compound & space group & system & theory & remark & result \\
\hline
SrBaPCl & #156 & - & LDA (VWN) & doubtful & hole effective mass (harmonic mean over directions) 2.515 mₑ \\
RbCsI$_2$S$_6$ & #6 & - & DFT-PBEsol & - & bulk modulus B$_0$ 14 GPa \\
BaSrPd$_4$Sn$_4$ & #2 & - & DFT-HSE06 & - & calculated energy gap 0.00 eV \\
CsCoS$_2$ & #71 & - & r2SCAN-L & doubtful: it includes the strain energy of another functional's geometry & formation energy from the elements -0.81 eV/atom \\
YNbN$_2$ & #194 & (0001) biaxial strain, ε = +1.5% & mBEEF & - & calculated minimum direct band gap 0.527 eV \\
YKSe$_2$ & #164 & in the YAgSe$_2$ lattice & DFT (LDA) & - & calculated energy gap 1.41 eV \\
PdAlSn & F-43m & - & PET-OMAD-S (machine-learned potential) & - & formation energy from the elements -0.53 eV/atom \\
La$_2$NiGa & #123 & - & WC & - & density of electronic states g(E) within roughly 0.2 eV on either side of the Fermi level 0.815 states/eV per atom; mean Fermi velocity ⟨v$_F$⟩ 3.566 10⁵ m/s \\